When orthorhombic Ti2Ag3Al3 (Pmmm) is calculated with PBEsol, the formation energy per atom is -0.20 eV/atom.

When CaNb2S6 (C2/m) is calculated with r²SCAN, the formation energy per atom is -1.25 eV/atom.

When FeAu (R-3m) is calculated with HSE06 (remark: doubtful: it includes the strain energy of another functional's geometry), the formation energy per atom is 0.09 eV/atom.

When KNaSrCaCl6 (R3) is calculated with PBEsol+D3(BJ) (remark: doubtful: it includes the strain energy of another functional's geometry), the formation energy per atom is -2.49 eV/atom.

We ran PBEsol on ScPt2Pb (Cmcm) and found that its formation energy per atom is -0.76 eV/atom.

We ran PET-MAD-S 1.6 (machine-learned potential) on tetragonal NbSi5C6 (P-4m2) and found that its formation energy per atom is -0.19 eV/atom.

We ran PBEsol on cubic ReCo2Ge (Fm-3m) and found that its formation energy per atom is 0.23 eV/atom.

We ran PBEsol on rhombohedral MnCr2TiSe6 (R3) and found that its formation energy per atom is -0.62 eV/atom.